First-principles data

Within r²SCAN, Y2CuGaGe2 (Pmm2) is found to have a calculated electronic band gap of 0.00 eV. When ZnSe (phase not stated) is measured, the band gap is 2.7 eV (300 K, direct; zincblende and wurtzite not distinguished). ZnSe (zinc monoselenide) (R3m, No. 160) was studied in HSE06, where its calculated electronic band gap equals 2.45 eV. Within r2SCAN+rVV10, LaPdBi<sub>2</sub> (P4/nmm, No. 129) is found to have a calculated electronic band gap of 0.00 eV. RbSnAs (P6<sub>3</sub>mc, No. 186) was studied in HSE06, where its calculated electronic band gap equals 0.76 eV. VCoAl (Cmcm, No. 63) was studied in r²SCAN, where its calculated electronic band gap equals 0.00 eV. Within HSE06, Ca<sub>2</sub>AgZnF<sub>8</sub> (P-1, No. 2) is found to have a calculated electronic band gap of 3.04 eV. Within HSE06, Tl<sub>3</sub>Y(PO<sub>4</sub>)<sub>2</sub> (P-3m1, No. 164) is found to have a calculated electronic band gap of 4.59 eV. NaAg<sub>2</sub>Np<sub>3</sub>S<sub>8</sub> (R3m, No. 160) was studied in HSE06, where its calculated electronic band gap equals 0.06 eV.